DFT results

crystal  system  theory  remark  ΔE‡ from the separately adsorbed reactants [eV]
elementary step MoOF4* + Si* → MoOF3* + SiF* on Mo(110)  -  rev-vdW-DF2  this method missed its lab check; the saddle is mainly another motion than the bond's breaking  0.44
cyclo[C(C)CHCHCHCH]_ad + O_ad → cyclo[C(C)CCHCHCH]_ad + OH_ad on the (0001) surface of Ru  -  optB88-vdW//rev-vdW-DF2  the same calculation in rev-vdW-DF2 missed its lab check  1.89
reaction Rh(acac)* + O* → Rh(CH3C(O)CHC(CH2)O)* + OH* on Rh(211)  acac: acetylacetonate  optB88-vdW//rev-vdW-DF2  the same calculation in rev-vdW-DF2 missed its lab check  1.18
elementary step IrF6* + H* → IrF5* + HF* on Ir(211)  -  r2SCAN+rVV10//rev-vdW-DF2  the same calculation in rev-vdW-DF2 missed its lab check; only an estimate, as no saddle converged  1.19
reaction AlCl3* + CuCl* → AlCl4* + Cu* on the Al-terminated θ-CuAl2(001) surface  -  rev-vdW-DF2  this method missed its lab check; the surface itself rearranges  0.63